{"formula": "Sc2CuAg", "sg": "P4/mmm", "xc": "PBEsol", "remark": "doubtful", "density of states within about 0.2 eV of the Fermi level [states/eV per atom]": 0.755, "mean Fermi velocity [10⁵ m/s]": 3.678}
{"formula": "BAl2PAs2", "sg": "Immm", "xc": "PBEsol", "density of states within about 0.2 eV of the Fermi level [states/eV per atom]": 0.391, "shear modulus (Hill average) [GPa]": 33.02, "Young's modulus (Hill average) [GPa]": 88.78, "Poisson's ratio (Hill average)": 0.344, "longitudinal speed of sound in a polycrystal [km/s]": 5.646, "transverse speed of sound in a polycrystal [km/s]": 2.752}
{"formula": "Sn2SSeTe2", "sg": "R3m", "xc": "HSE06", "density of states within about 0.2 eV of the Fermi level [states/eV per atom]": 0.474}
{"formula": "Ni3GaSi2", "sg": "P6/mmm", "xc": "r²SCAN", "density of states within about 0.2 eV of the Fermi level [states/eV per atom]": 0.336, "Drude plasma energy (mean over directions) [eV]": 5.020, "Drude plasma energy (in the basal plane) [eV]": 3.469, "Drude plasma energy (along c) [eV]": 7.178, "resistivity times mean free path, ρλ (mean over directions) [10⁻¹⁶ Ω m²]": 13.78, "resistivity times mean free path, ρλ (in the basal plane) [10⁻¹⁶ Ω m²]": 21.48}
{"formula": "YIrCoSi2", "sg": "I-4m2", "case": "on the lattice of CaIrCoSi2", "xc": "optPBE-vdW", "density of states within about 0.2 eV of the Fermi level [states/eV per atom]": 0.470}
{"formula": "AlIn2Se2S2", "sg": "C2/m", "xc": "LDA", "density of states within about 0.2 eV of the Fermi level [states/eV per atom]": 0.208}
{"formula": "WMoRu2", "sg": "Pmmm", "xc": "PBEsol", "density of states within about 0.2 eV of the Fermi level [states/eV per atom]": 1.045, "mean Fermi velocity [10⁵ m/s]": 4.939, "shear modulus (Hill average) [GPa]": 135.6, "Young's modulus (Hill average) [GPa]": 356.0, "Drude plasma energy (mean over directions) [eV]": 8.689, "resistivity times mean free path, ρλ (mean over directions) [10⁻¹⁶ Ω m²]": 4.467}
{"formula": "AuCu", "sg": "Pm-3m", "xc": "r²SCAN", "density of states within about 0.2 eV of the Fermi level [states/eV per atom]": 0.274, "mean Fermi velocity [10⁵ m/s]": 13.03}